| Crystal | Case | Functional | Remark | Bond dissociation energy D_0 [eV] |
|---|---|---|---|---|
| gas-phase ScHCl2 fragmenting into ScHCl and atomic chlorine | - | CCSD(T)//ωB97X-D3(BJ) | not checked against measurements | 5.34 |
| vapor-phase SiF2(SH) splitting into neutral SiF2 and SH fragments | - | ωB97M-V//ωB97X-D3(BJ) | not checked against measurements | 1.60 |
| gas-phase dissociation GaCl2(Me-amd) → GaCl(Me-amd) + Cl | Me-amd: N,N'-dimethylacetamidinato | r2SCAN-D4//ωB97X-D3(BJ) | not checked against measurements | 4.45 |
| the gas-phase dissociation InMeCl2 → InCl2 + CH3 | - | CCSD(T)//ωB97X-D3(BJ) | not checked against measurements | 2.70 |
| gas-phase CI homolysis to C and I | - | ωB97M-V//ωB97X-D3(BJ) | not checked against measurements | 2.55 |
| gas-phase ZnCl(NiPr2) fragmenting into Zn(NiPr2) and atomic chlorine | - | B2GP-PLYP-D3(BJ)//ωB97X-D3(BJ) | not checked against measurements | 4.62 |
| Bi–NH2 bond cleavage in gas-phase Bi(NH2) | - | ωB97M-V//ωB97X-D3(BJ) | not checked against measurements | 2.07 |
| gas-phase dissociation SeMe(NHMe) → SeMe + NHMe | - | CCSD(T)//ωB97X-D3(BJ) | not checked against measurements | 2.25 |
| vapor-phase Si(SiCl3)Cl2 splitting into neutral SiCl2 and SiCl3 fragments | - | ωB97M-V//ωB97X-D3(BJ) | not checked against measurements | 1.41 |
| gas-phase SOCl2 fragmenting into SCl2 and atomic oxygen | - | PBE0-D3(BJ)//ωB97X-D3(BJ) | not checked against measurements | 4.39 |
| gas-phase dissociation SnH2(vinyl) → SnH2 + C2H3 | - | PBE0-D3(BJ)//ωB97X-D3(BJ) | not checked against measurements | 2.09 |
| gas-phase dissociation Se(NH2)(NEtMe) → Se(NH2) + NEtMe | - | ωB97M-V//ωB97X-D3(BJ) | not checked against measurements | 1.89 |
| gas-phase HN3 fragmenting into N2H and atomic nitrogen | parent molecule: hydrazoic acid | B2GP-PLYP-D3(BJ)//ωB97X-D3(BJ) | not checked against measurements | 4.44 |
| gas-phase C2HF fragmenting into C2H and atomic fluorine | parent molecule: fluoroacetylene | B2GP-PLYP-D3(BJ)//ωB97X-D3(BJ) | not checked against measurements | 5.62 |
| gas-phase AsN homolysis to As and N | parent molecule: arsenic mononitride | PBE0-D3(BJ)//ωB97X-D3(BJ) | not checked against measurements | 4.53 |
| gas-phase dissociation Rh(OMe)3 → Rh(OMe)2 + OCH3 | - | B2GP-PLYP-D3(BJ)//ωB97X-D3(BJ) | not checked against measurements | 2.48 |
| gas-phase dissociation Sc(vinyl)Cl2 → Sc(vinyl)Cl + Cl | - | ωB97M-V//ωB97X-D3(BJ) | not checked against measurements | 5.23 |
| Cu–PH3 bond cleavage in gas-phase Cu(PH3) | - | CCSD(T)//ωB97X-D3(BJ) | not checked against measurements | 0.48 |
| gas-phase SbBr homolysis to Sb and Br | - | B2GP-PLYP-D3(BJ)//ωB97X-D3(BJ) | not checked against measurements | 2.61 |
| gas-phase IF6 fragmenting into IF5 and atomic fluorine | - | r2SCAN-D4//ωB97X-D3(BJ) | not checked against measurements | 1.44 |
| the gas-phase dissociation BMe3(NCMe) → BMe2(NCMe) + CH3 | NCMe: acetonitrile | ωB97M-V//ωB97X-D3(BJ) | not checked against measurements | 2.68 |
| gas-phase YFCl2 fragmenting into YCl2 and atomic fluorine | - | r2SCAN-D4//ωB97X-D3(BJ) | not checked against measurements | 6.79 |
| the gas-phase dissociation InBr3 → InBr2 + Br | - | CCSD(T)//ωB97X-D3(BJ) | not checked against measurements | 3.15 |
| gas-phase dissociation SiMe2F → SiMeF + CH3 | - | r2SCAN-D4//ωB97X-D3(BJ) | not checked against measurements | 2.48 |